Calculated properties

Formula, Symmetry, Case, Theory, Work function φ [eV]
ScHfSb, P4/nmm, (001) surface, r²SCAN, 2.84
Hg2In5Te2, "Cmce, orthorhombic", (310) slab, r2SCAN+rVV10, 3.99
La2GdO3, P-3m1, (10-11) surface, r²SCAN, 2.50
MoPt3, "Pmmn, orthorhombic", (001) slab, r²SCAN, 5.31
Ti4BeN2, Cmcm, (130) surface, r²SCAN, 3.84
Hf5TiC5, "C2/m, monoclinic", (101) slab, r²SCAN, 3.65
CaMg4Zn, Pmma, (001) surface, PBEsol, 3.12
Lu2CoAl3, "P6_3/mmc, hexagonal", (10-10) slab, r²SCAN, 3.40
Zr5Sn3N, "P6_3/mcm, hexagonal", (21-30) slab, r²SCAN, 4.37
Pd5AlSb, Pnma, (101) surface, r²SCAN, 4.55
CuAl2-type Ta2Ni, I4/mcm, "(310) surface, no spin", r²SCAN, 4.16
LaCuSi, "P6_3/mmc, hexagonal", (11-24) slab, PBEsol, 3.28
Hf4ZrC4, I4/m, (310) surface, r²SCAN, 3.45
Ti2ZnIn, P4/mmm, (211) surface, PBEsol, 4.14
Hf2TaMn3, "P-3m1, trigonal", "(11-20) slab, spin polarization neglected", PBEsol, 4.47
Sr2CuGeSi2, "Fmmm, orthorhombic", (110) slab, r²SCAN, 3.35